TaCo2Al5 (I4/mmm), (100) surface, 5.8 Å film; GGA-PBEsol; WF: 4.6 eV